DFT results

BaCa$_{2}$NP [No. 123], at p = 6 GPa by HSE06 -> calculated VBM–CBM gap 0.40 eV
Ca$_{2}$LaPt$_{2}$PdGa$_{3}$ [No. 38] by SG4 -> calculated VBM–CBM gap 0.00 eV
Al$_{2}$TeO$_{6}$ [No. 162] by PBEsol -> calculated VBM–CBM gap 1.65 eV
ZrTeSe2 [Pm] by LDA -> calculated VBM–CBM gap 0.00 eV
Li2SnGeSe4 [Cm] by HSE06 -> calculated VBM–CBM gap 2.04 eV
tetragonal WO3 [P4/ncc], +1.5% uniaxial strain along [001] by LDA -> calculated VBM–CBM gap 0.96 eV; vs expt.: WO3 (P21/c): band gap 2.8 eV (n-type)
K$_{2}$CuC$_{2}$O$_{6}$ [No. 43] by HISS -> calculated VBM–CBM gap 4.97 eV
TeO$_{2}$ [No. 15] by DD-r²SCANH -> calculated VBM–CBM gap 4.71 eV; vs expt.: TeO2 (amorphous): optical gap 3.44 eV